Simulation summary

GePb₃Se₂Sn₄Te₆ (Pm) was studied in PBE0 (remark: doubtful: it includes the strain energy of another functional's geometry), where its energy of mixing from Sn2Ge2SeTe3 and Sn2Pb2SeTe3 in the R3m structure equals 1.757 meV/atom.